## Er3O2F5 (Pnma, orthorhombic)
r2SCAN+rVV10 results
remark: 4f moments left out
net moment: 0.00 μB/atom

## titanium(IV) sulfide (R-3m, rhombohedral)
HSE06+D3 results
net moment: 0.00 μB/atom

## YPd6Hg5 (Cmmm)
DFT-r2SCAN results
net moment: 0.00 μB/atom

## Sc2NiSi3 (P21/m)
DFT-r2SCAN results
net moment: 0.00 μB/atom

## MgZr6O12 (R-3, rhombohedral)
r2SCAN+rVV10 results
net moment: 0.10 μB/atom

## FeCo4Ni8 (C2/m, monoclinic)
DFT-r2SCAN results
net moment: 1.22 μB/atom

## RuOs (P-6m2)
DFT-r2SCAN results
net moment: 0.00 μB/atom

## Ba24Ge7O36(CO4) (I-4m2, tetragonal)
DFT-r2SCAN results
net moment: 0.00 μB/atom

## Ba3Ti3O8 (P-1, triclinic)
r2SCAN+U results
net moment: 0.00 μB/atom

## ZrGeO4 (I41/amd)
DFT-r2SCAN results
net moment: 0.00 μB/atom

## CuSbTe (C2/m, monoclinic)
rev-vdW-DF2 results
net moment: 0.00 μB/atom

## Ta11RuSi24 (C2, monoclinic)
DFT-r2SCAN results
net moment: 0.00 μB/atom